trigonal titanium diselenide [P$\bar{3}$1m], element: Mg / derived from the filling of voids (a learned potential's choice of filling) / Mg intercalation capacity 84 mAh/g